DFT results

With r²SCAN+rVV10, we obtain for amorphous Al77Ti14Hf9 oxide (remark: a learned potential made the glass) a mean Born charge (Al) of 2.92 e, a mean Born charge (Hf) of 4.66 e, a mean Born charge (O) of -2.03 e and a mean Born charge (Ti) of 4.33 e.

With r²SCAN+rVV10, we obtain for a-In0.84Sn0.06Ga0.05Zn0.05O1.51 (remark: a learned potential made the glass) a mean Born charge (Ga) of 2.89 e, a mean Born charge (In) of 3.27 e, a mean Born charge (O) of -2.15 e, a mean Born charge (Sn) of 4.02 e and a mean Born charge (Zn) of 2.18 e.

With r²SCAN+rVV10, we obtain for a-Ta0.51Ba0.25Si0.17Zr0.07O2 (remark: a learned potential made the glass) a mean Born charge (Ba) of 2.84 e, a mean Born charge (O) of -2.22 e, a mean Born charge (Si) of 3.63 e, a mean Born charge (Ta) of 5.43 e and a mean Born charge (Zr) of 5.24 e.

With r²SCAN+rVV10, we obtain for amorphous Si95Li5 oxide (remark: a learned potential made the glass) a mean Born charge (Li) of 1.05 e, a mean Born charge (O) of -1.60 e and a mean Born charge (Si) of 3.20 e.

With r²SCAN+rVV10, we obtain for a-Zr0.69Mg0.31O1.69 (remark: a learned potential made the glass) a mean Born charge (Mg) of 2.17 e, a mean Born charge (O) of -2.44 e and a mean Born charge (Zr) of 5.01 e.

With r²SCAN+rVV10, we obtain for amorphous Al84La8Si8 oxide (remark: a learned potential made the glass) a mean Born charge (Al) of 2.75 e, a mean Born charge (La) of 3.91 e, a mean Born charge (O) of -1.87 e and a mean Born charge (Si) of 3.12 e.

Calculations on amorphous aluminum silicon oxynitride (Si/(Al+Si) = 0.23, N/(N+O) = 0.5) with r²SCAN+rVV10 (remark: a learned potential made the glass) yield a mean Born charge (Al) of 2.74 e, a mean Born charge (N) of -2.33 e, a mean Born charge (O) of -2.03 e and a mean Born charge (Si) of 3.08 e.

Calculations on amorphous Ge40Te37Se23 with r²SCAN+rVV10 (remark: a learned potential made the glass) yield a mean Born charge (Ge) of 2.18 e, a mean Born charge (Se) of -1.78 e and a mean Born charge (Te) of -1.26 e.

With r²SCAN+rVV10, we obtain for amorphous Si67Al33 oxynitride with 39% N (remark: a learned potential made the glass) a mean Born charge (Al) of 2.80 e, a mean Born charge (N) of -2.19 e, a mean Born charge (O) of -1.88 e and a mean Born charge (Si) of 3.21 e.

With r²SCAN+rVV10, we obtain for amorphous Sb18Ge14Te51Se17 (remark: a learned potential made the glass) a mean Born charge (Ge) of 2.42 e, a mean Born charge (Sb) of 3.19 e, a mean Born charge (Se) of -1.99 e and a mean Born charge (Te) of -1.10 e.

With r²SCAN+rVV10, we obtain for amorphous In76Zn24 oxide (remark: a learned potential made the glass) a mean Born charge (In) of 3.22 e, a mean Born charge (O) of -2.15 e and a mean Born charge (Zn) of 2.16 e.

With r²SCAN+rVV10, we obtain for amorphous silicon strontium oxynitride (Sr/(Si+Sr) = 0.19, N/(N+O) = 0.56) (remark: a learned potential made the glass) a mean Born charge (N) of -2.26 e, a mean Born charge (O) of -1.94 e, a mean Born charge (Si) of 3.12 e and a mean Born charge (Sr) of 2.49 e.

Calculations on a-Ge0.5Pb0.36Al0.14O1.57 with r²SCAN+rVV10 (remark: a learned potential made the glass) yield a mean Born charge (Al) of 2.76 e, a mean Born charge (Ge) of 3.39 e, a mean Born charge (O) of -1.99 e and a mean Born charge (Pb) of 2.89 e.

Calculations on a-Al0.57Si0.23K0.2O1.42 with r²SCAN+rVV10 (remark: a learned potential made the glass; the cells have voids) yield a mean Born charge (Al) of 2.56 e, a mean Born charge (K) of 1.19 e, a mean Born charge (O) of -1.68 e and a mean Born charge (Si) of 2.98 e.

With r²SCAN+rVV10, we obtain for a-Nb0.35Ti0.35Zr0.3O2.17 (remark: a learned potential made the glass) a mean Born charge (Nb) of 6.11 e, a mean Born charge (O) of -2.57 e, a mean Born charge (Ti) of 5.09 e and a mean Born charge (Zr) of 5.54 e.

Calculations on a-Ti0.63Al0.24La0.13O1.81 with r²SCAN+rVV10 (remark: a learned potential made the glass) yield a mean Born charge (Al) of 3.24 e, a mean Born charge (La) of 4.43 e, a mean Born charge (O) of -2.42 e and a mean Born charge (Ti) of 4.82 e.